Simulation summary

According to r²SCAN-D4//ωB97X-D3(BJ), the gas-phase dissociative electron attachment e⁻ + RuCp2 → RuCp + Cp⁻ (remark: not checked against measurements) has a thermochemical threshold energy at 0 K of 4.17 eV. At the B2GP-PLYP-D3(BJ)//ωB97X-D3(BJ) level, the gas-phase dissociative electron attachment e⁻ + CH2=CMeCOOMe → CH3C(CH2)CO + OCH3⁻ (parent molecule: methyl methacrylate) (remark: not checked against measurements) shows a thermochemical threshold energy at 0 K of 2.62 eV. At the ωB97M-V//ωB97X-D3(BJ) level, the gas-phase ion-pair formation e⁻ + InH2(OMe) → InH(OMe)⁺ + H⁻ + e⁻ (remark: not checked against measurements) shows a thermochemical threshold energy at 0 K of 9.19 eV. At the r²SCAN-D4//ωB97X-D3(BJ) level, the gas-phase ion-pair formation e⁻ + Mo(NtBu)2Br2 → Mo(NtBu)2Br⁺ + Br⁻ + e⁻ (remark: not checked against measurements) shows a thermochemical threshold energy at 0 K of 7.53 eV. According to r²SCAN-D4//ωB97X-D3(BJ), the ionizing collision of an electron with a free SbOF molecule producing SbO + F⁺ + 2e (remark: not checked against measurements) has a thermochemical threshold energy at 0 K of 22.22 eV. At the r²SCAN-D4//ωB97X-D3(BJ) level, dissociative electron capture by gaseous RuO2I to give RuO2⁻ and atomic iodine (remark: not checked against measurements) shows a thermochemical threshold energy at 0 K of 0.47 eV. At the ωB97M-V//ωB97X-D3(BJ) level, the gas-phase ion-pair formation e⁻ + HfCl4(SMe2) → HfCl4⁻ + Me2S⁺ + e⁻ (remark: not checked against measurements) shows a thermochemical threshold energy at 0 K of 8.17 eV. According to B2GP-PLYP-D3(BJ)//ωB97X-D3(BJ), the gas-phase dissociative electron attachment e⁻ + InMe(NHtBu) → In(NHtBu)⁻ + CH3 (remark: not checked against measurements) has a thermochemical threshold energy at 0 K of 0.63 eV. At the B2GP-PLYP-D3(BJ)//ωB97X-D3(BJ) level, the gas-phase dissociative ionization e⁻ + Ru(dmbd)(CO)2 → Ru(dmbd)(CO)⁺ + CO + 2 e⁻ (dmbd: 2,3-dimethylbutadiene) (remark: not checked against measurements) shows a thermochemical threshold energy at 0 K of 8.97 eV. At the CCSD(T)//ωB97X-D3(BJ) level, dissociative electron capture by gaseous RhH(PF3) to give Rh(PF3)⁻ and atomic hydrogen (remark: not checked against measurements) shows a thermochemical threshold energy at 0 K of 1.33 eV. At the PBE0-D3(BJ)//ωB97X-D3(BJ) level, the gas-phase dissociative ionization e⁻ + Ta(NtBu)Cl3 → TaCl3⁺ + NtBu + 2 e⁻ (remark: not checked against measurements) shows a thermochemical threshold energy at 0 K of 13.69 eV. According to ωB97M-V//ωB97X-D3(BJ), the gas-phase dissociative ionization e⁻ + Ge(SiCl3)Cl3 → GeCl3 + SiCl3⁺ + 2 e⁻ (remark: not checked against measurements) has a thermochemical threshold energy at 0 K of 10.68 eV. At the PBE0-D3(BJ)//ωB97X-D3(BJ) level, the gas-phase dissociative electron attachment e⁻ + BCl3(AsH3) → BCl2(AsH3)⁻ + Cl (remark: not checked against measurements) shows a thermochemical threshold energy at 0 K of 3.51 eV. At the PBE0-D3(BJ)//ωB97X-D3(BJ) level, the reaction GeHF2Cl(g) + e⁻ → GeHF2⁺(g) + Cl(g) + 2e⁻ (remark: not checked against measurements) shows a thermochemical threshold energy at 0 K of 13.08 eV. According to PBE0-D3(BJ)//ωB97X-D3(BJ), the Br⁻ + LuBr⁺ ion-pair channel of gas-phase LuBr2 under electron impact (remark: not checked against measurements) has a thermochemical threshold energy at 0 K of 7.59 eV. At the ωB97M-V//ωB97X-D3(BJ) level, the electron-induced dipolar dissociation of gaseous ScI2(OH) into ScI2⁺ and OH⁻ (remark: not checked against measurements) shows a thermochemical threshold energy at 0 K of 10.81 eV.